Calculated properties

A (100)-cut slab of indium bismuthide (InBi) (about 7 Å thick, with As for the outermost Bi) was studied in PBEsol, where its work function equals 4.39 eV.
Within LDA, C2/c ferrous metasilicate clinopyroxene(0 0 1) surface (7.5 Å film) is found to have a work function of 5.30 eV.
Within PBEsol, Ag3Cd(1 0 0) surface [Pnnm, orthorhombic] (10.0 Å film) is found to have a work function of 4.48 eV.
HfTi3(1 0 0) surface [Imm2, orthorhombic] (9.0 Å film) was studied in r2SCAN, where its work function equals 3.27 eV.
Within PBE, GeNi2Si(1 0 0) surface [Pmn21, orthorhombic] (6.8 Å film) is found to have a work function of 4.61 eV.
half-Heusler BiMgNi(1 1 0) surface (11.1 Å film) was studied in PBE, where its work function equals 4.12 eV.
NiPt3Si4(0 1 0) surface [P21/m, monoclinic] (3.5 Å film) was studied in PBEsol, where its work function equals 4.78 eV.
Within PBEsol, a (001)-cut slab of nickel monosilicide (NiSi) (about 8 Å thick, with Ge for the outermost Si) is found to have a work function of 4.59 eV.
Within LDA, NiPtSi2(1 0 0) surface [Pmn21, orthorhombic] (7.0 Å film) is found to have a work function of 5.11 eV.
NbSi6W2(0 0 1) surface [Fmmm, orthorhombic] (20.5 Å film) was studied in rev-vdW-DF2, where its work function equals 4.63 eV.
Ge2NiPd(1 0 0) surface [Pmn21, orthorhombic] (7.0 Å film) was studied in PBE, where its work function equals 4.52 eV.
Si6Ta2W(0 0 1) surface [C222, orthorhombic] (13.0 Å film) was studied in PBE, where its work function equals 3.88 eV.
Within PBE, AgAl2Cu(11-20) surface [R3m, rhombohedral] (4.3 Å film) is found to have a work function of 4.21 eV.
The (1 0 0) face of tantalum arsenide (TaAs) [I41md, tetragonal] (5.1 Å film) was studied in PBEsol, where its work function equals 4.73 eV.
Within PBEsol, GePdPtSi(1 0 0) surface [Pmn21, orthorhombic] (3.6 Å film) is found to have a work function of 4.63 eV.
Within PBE, the (110) surface of TiNbSi4 [F222] (6.2 Å film) is found to have a work function of 4.16 eV.
Within PBEsol, the (11-20) face of titanium phosphide (TiP) [P63/mmc, hexagonal] (3.5 Å film) is found to have a work function of 4.97 eV.
body-centered tetragonal indium(0 0 1) surface (15.7 Å film) was studied in r²SCAN+D3(BJ), where its work function equals 3.99 eV. Measurements on In (tetragonal, I4/mmm) find a work function of 4.12 eV.
Within PBE, the (110) surface of MoB4 [Immm] (10.2 Å film) is found to have a work function of 5.03 eV.
Within PBE, the (100) surface of Y2Sc2InN5 [C2/m] (4.7 Å film) is found to have a work function of 3.21 eV.
epsilon-cobalt monosilicide(0 0 1) surface (11.1 Å film) was studied in r2SCAN, where its work function equals 4.54 eV. As measured, CoSi (P213) has a work function of 4.87 eV (polycrystal).
Within PBEsol, C2NbTa(1 1 0) surface [P4/mmm, tetragonal] (6.7 Å film) is found to have a work function of 3.57 eV.
A (110)-cut slab of tungsten dioxide (WO2) (about 10 Å thick, with S for the outermost O) was studied in PBEsol, where its work function equals 4.81 eV.
An ultrathin sheet of 1T-titanium diselenide (1 layer) was studied in rev-vdW-DF2, where its work function equals 5.53 eV.
The (110) surface of CoN [F-43m] (9.0 Å film) was studied in PW91, where its work function equals 5.13 eV.
Within rev-vdW-DF2, a sheet of CdI2-type FeBr2 [P-3m1] (1 layer) is found to have a work function of 5.41 eV.
Within PBEsol, NTaTi(1 0 0) surface [Cmmm, orthorhombic] (10.5 Å film) is found to have a work function of 3.00 eV.
A (110)-cut slab of PdRh (about 8 Å thick ({100} on the underlying cubic axes), with Pt for the outermost Pd) was studied in PBEsol, where its work function equals 5.50 eV.
Within RPBE, a (0001) film of Zn (about 7 Å thick) is found to have a work function of 4.03 eV.
Be2CaGe2(1 0 0) surface [P4/nmm, tetragonal] (10.1 Å film) was studied in PBEsol+D3(BJ), where its work function equals 4.11 eV.
Co2NiSi6(1 0 0) surface [I4/mmm, tetragonal] (3.8 Å film) was studied in PBE, where its work function equals 4.71 eV.
silicon-II(0 0 1) surface (7.2 Å film) was studied in r2SCAN, where its work function equals 4.51 eV. Experiment gives Si (Fd-3m) a work function of 4.85 eV (single crystal, (001) face, 2x1 reconstructed clean surface).